crystal  system  functional  remark  s-projected atomic spin population (PAW sphere) [electrons]  p-orbital spin population in the atom's PAW sphere [electrons]  d-orbital spin population in the atom's PAW sphere [electrons]
low-density amorphous structure of InGaZnO4 at 4.75 grams per cubic centimetre  In atom (neighbours O at 2.00, 2.07, 2.08, 2.21 and 2.22 Å; nearest metal Ga at 2.96 Å; 4.88 Å from the defect) at an O vacancy (charge +1; the missing O was bonded to 2 In and 1 Ga; nearest metals Ga at 1.9 Å, In at 2.0 Å, In at 2.5 Å, Ga at 3.3 Å and In at 3.7 Å)  LAK on r2SCAN geometries  a learned potential made the glass; this form is never the stable one in HSE06  0.001  0.002  0.001